1. Al5 O13 Ti3 (#2), (001) face: r²SCAN r2SCAN E_ads(CH4, molecular) -0.11 eV
2. Ir2 O6 V1 (#136), (110) face: r²SCAN r2SCAN E_ads(CH4, molecular) -0.57 eV
3. O1 Sr1 (#164), (11-222) face: r²SCAN r2SCAN E_ads(CH4, molecular) -0.20 eV
4. Cl3 Eu3 Pt1 (#214), (100) face: r²SCAN r2SCAN E_ads(CH4, molecular) -0.17 eV